Computed values

ZrPCl (space group P3m1, #156), -1.2% biaxial strain in the (0001) plane
functional: GW (G₀W₀@PBE)
calculated minimum vertical band gap: 2.363 eV